DFT results

DFT (r2SCAN) run on diffusion of the pair of substitutional Ta and a vacancy on Ni sites along the Σ5 (310)[001] symmetric tilt grain boundary in CsCl-type NiAl (remark: not checked against measurements) finished: segregation energy from the same defect in bulk NiAl (negative if bound) = -2.30 eV